Computed values

| Compound | Space group | System | Theory | Remark | Result |
|---|---|---|---|---|---|
| SiO2 | P6222 | +2% uniaxial strain along [0001] | rigid-ion Morse (force field) | - | energy relative to the unstrained cell 1.837 meV/atom; uniaxial stress, positive in tension 2.182 GPa |
| CaGa2P2 | P63/mmc | +1.6% biaxial strain in the (0001) plane | DFT (PBE) | - | energy relative to the unstrained cell 4.587 meV/atom; mean in-plane stress, positive in tension 2.216 GPa |
| cubic titanium(IV) carbide | - | +3% biaxial strain in the (111) plane | MEAM (force field) | - | energy relative to the unstrained cell 25.38 meV/atom; mean in-plane stress, positive in tension 11.93 GPa |
| YScAuGa | No. 215 | +0.8% biaxial strain in the (001) plane | DFT (PBEsol) | - | energy relative to the unstrained cell 0.443 meV/atom; mean in-plane stress, positive in tension 0.367 GPa |
| Mg2SiO4 | Fd-3m | +2% uniaxial strain along [001] | PET-OMAD-S+D3(BJ) (machine-learned potential) | - | energy relative to the unstrained cell 3.008 meV/atom; uniaxial stress, positive in tension 5.133 GPa |
| InAl$_5$ | No. 12 | +1.5% uniaxial strain along [001] | SevenNet-l3i5 (machine-learned potential) | - | energy relative to the unstrained cell 0.479 meV/atom; uniaxial stress, positive in tension 0.514 GPa |
| Hf$_2$NbO$_6$ | No. 164 | -1.5% uniaxial strain along [1-100] | PET-OMAD-S (machine-learned potential) | - | energy relative to the unstrained cell 1.644 meV/atom; uniaxial stress, positive in tension -3.399 GPa |
| titanium orthosilicate | No. 186 | -0.5% biaxial strain in the (0001) plane | DFT (PBEsol) | - | energy relative to the unstrained cell 0.568 meV/atom; mean in-plane stress, positive in tension -0.723 GPa |
| TaNbO5 | Pm | +2.4% biaxial strain in the (001) plane, other dimensions held | PET-OMAD-S (machine-learned potential) | - | energy relative to the unstrained cell 24.72 meV/atom; mean in-plane stress, positive in tension 11.40 GPa |
| Ti$_2$Ru$_3$RhAl$_2$ | No. 123 | +2% biaxial strain in the (001) plane | PET-OMAD-S (machine-learned potential) | - | energy relative to the unstrained cell 13.22 meV/atom; mean in-plane stress, positive in tension 7.591 GPa |
| Ti$_2$NbVSi$_8$ | No. 21 | +4.5% shear strain between [010] and [100] | PET-MAD-S 1.6 (machine-learned potential) | - | energy relative to the unstrained cell 9.399 meV/atom; shear stress 4.994 GPa |
| magnesium monoxide | No. 225 | +2.4% biaxial strain in the (111) plane | DFT (PBE) | - | energy relative to the unstrained cell 11.95 meV/atom; mean in-plane stress, positive in tension 8.281 GPa |
| ordered Mg$_{0.25}$Zn$_{0.75}$O | No. 156 | +2% uniaxial strain along [0001], other dimensions held | rigid-ion Morse (force field) | - | energy relative to the unstrained cell 2.428 meV/atom; uniaxial stress, positive in tension 3.337 GPa |
| W4Se5Te3 | Cm | -0.75% uniaxial strain along [001] | MACE-MPA-0+D3(BJ) (machine-learned potential) | - | energy relative to the unstrained cell 0.554 meV/atom; uniaxial stress, positive in tension -1.064 GPa |
| SnZnSi$_2$O$_6$ | No. 15 | +0.75% biaxial strain in the (100) plane | r2SCAN meta-GGA | - | energy relative to the unstrained cell 0.436 meV/atom; mean in-plane stress, positive in tension 0.903 GPa |
| ordered Ga$_{0.5}$Al$_{0.5}$P | No. 115 | +1.5% uniaxial strain along [100] | GFN1-xTB (tight binding) | - | energy relative to the unstrained cell 1.474 meV/atom; uniaxial stress, positive in tension 1.448 GPa |
| B$_5$AlN$_6$ | No. 146 | +2% uniaxial strain along [0001], other dimensions held | DFT (PBE) | - | energy relative to the unstrained cell 5.449 meV/atom; uniaxial stress, positive in tension 12.95 GPa |
| hcp Fe | P63/mmc | +3% uniaxial strain along [11-20], other dimensions held | EAM (force field) | - | energy relative to the unstrained cell 3.335 meV/atom; uniaxial stress, positive in tension 3.304 GPa |
| potassium lutetium sulfide | No. 166 | -3% biaxial strain in the (10-10) plane | PBEsol+D3(BJ) | - | energy relative to the unstrained cell 15.46 meV/atom; mean in-plane stress, positive in tension -3.783 GPa |
| ordered MoS$_{0.5}$Se$_{1.5}$ | - | nanosheet, +0.8% uniaxial strain along a shortest lattice vector | GFN1-xTB (tight binding) | - | energy relative to the unstrained cell 0.477 meV/atom; uniaxial stress, positive in tension 0.583 N/m |
| Ge3Si | P3m1 | -4.5% biaxial strain in the (0001) plane | GFN1-xTB (tight binding) | - | energy relative to the unstrained cell 50.81 meV/atom; mean in-plane stress, positive in tension -7.759 GPa |
| ordered W$_{0.5}$Mo$_{0.5}$Se$_2$ | No. 164 | +3% biaxial strain in the (0001) plane | GFN1-xTB (tight binding) | - | energy relative to the unstrained cell 18.30 meV/atom; mean in-plane stress, positive in tension 4.814 GPa |
| ordered Mg$_{0.75}$Zn$_{0.25}$O | No. 166 | +1% uniaxial strain along [11-20] | PBE+D3(BJ) | - | energy relative to the unstrained cell 0.743 meV/atom; uniaxial stress, positive in tension 2.731 GPa |
| Hf$_6$NiSb$_2$ | No. 189 | +1% biaxial strain in the (0001) plane | PET-OMat-S (machine-learned potential) | - | energy relative to the unstrained cell 2.363 meV/atom; mean in-plane stress, positive in tension 1.875 GPa |
| beta-chromium orthophosphate | - | +3% biaxial strain in the (001) plane | MACE-MPA-0 (machine-learned potential) | not the ground state | energy relative to the unstrained cell 16.66 meV/atom; mean in-plane stress, positive in tension 7.971 GPa |
| TiSi5C6 | P3m1 | +1% uniaxial strain along [11-20] | PET-OMat-S (machine-learned potential) | - | energy relative to the unstrained cell 1.266 meV/atom; uniaxial stress, positive in tension 3.699 GPa |
| ordered Mg$_{0.2}$Zn$_{0.8}$O | No. 44 | +1.2% uniaxial strain along [010] | rigid-ion Morse (force field) | - | energy relative to the unstrained cell 0.487 meV/atom; uniaxial stress, positive in tension 1.085 GPa |
| CuPt$_2$FeO$_4$ | No. 12 | +3% biaxial strain in the (010) plane | DFT (PBE) | doubtful | energy relative to the unstrained cell 23.41 meV/atom |
| W$_2$MoO$_9$ | No. 65 | -1.5% biaxial strain in the (100) plane | DFT (PBEsol) | - | energy relative to the unstrained cell 11.13 meV/atom; mean in-plane stress, positive in tension -7.871 GPa |
| ordered Sn$_{0.5}$Ge$_{0.5}$O$_2$ | No. 65 | +0.8% uniaxial strain along [100] | PET-MAD-S 1.6+D3(BJ) (machine-learned potential) | - | energy relative to the unstrained cell 0.790 meV/atom; uniaxial stress, positive in tension 2.962 GPa |
| hexagonal-diamond Ge | P63/mmc | -2% biaxial strain in the (0001) plane | PET-OMat-S (machine-learned potential) | - | energy relative to the unstrained cell 8.949 meV/atom; mean in-plane stress, positive in tension -3.141 GPa |
| ZB indium monoarsenide | - | +0.75% uniaxial strain along [111] | PET-OMat-S+D3(BJ) (machine-learned potential) | - | energy relative to the unstrained cell 0.405 meV/atom; uniaxial stress, positive in tension 0.623 GPa |